Calculated properties

Q: What does HSE06-D3(BJ)//r2SCAN+rVV10 give for the reaction Hf(OCH3)* + F* + CH3OH(g) → Hf(OCH3)2* + HF(g) at the added Hf atom (originally bonded to 6 F) on HfF$_4$(100) + 1 HfF$_4$ unit (cell area 1.52 nm²) (remark: not checked against measurements)?
A: The reaction energy of the ligand's uptake is 0.04 eV.

Task: estimate the ωB97M-V//r2SCAN+rVV10 result for the reaction Al(HCOO)2* + F* + HCOOH(g) → Al(HCOO)3* + HF(g) at a top Al atom (originally bonded to 6 F) on 6-fold site of α-AlF$_3$(01$\bar{1}$2) (cell area 1.92 nm²) (remark: not checked against measurements; a state may be metastable).
Answer: reaction energy of the ligand's uptake 0.16 eV

Task: estimate the HSE06-D3(BJ)//r2SCAN+rVV10 result for the reaction Zr(OCH3)3* + F* + CH3OH(g) → Zr(OCH3)4* + HF(g) at a top Zr atom (originally bonded to 6 F; already out on the surface, 6.4 Å from its lattice site) on F-covered monoclinic ZrO$_2$($\bar{1}$11), 18.0 F atoms/nm² (surface: rebuilt, cell area: 1.33 nm²) (remark: not checked against measurements; includes a rearrangement of the surface; the surface has many rebuilt forms, and lower ones may exist; the surface is metastable, as it has a lower form).
Answer: reaction energy of the ligand's uptake 0.01 eV

Task: estimate the ωB97M-V//r2SCAN+rVV10 result for the reaction Zr* + F* + Hacnac(g) → Zr(acnac)* + HF(g) (acnac = 4-iminopent-2-en-2-olate) at a top Zr atom (originally bonded to 6 F) on β-ZrF$_4$ (100) facet (cell area 1.54 nm²) (remark: not checked against measurements).
Answer: reaction energy of the ligand's uptake -1.07 eV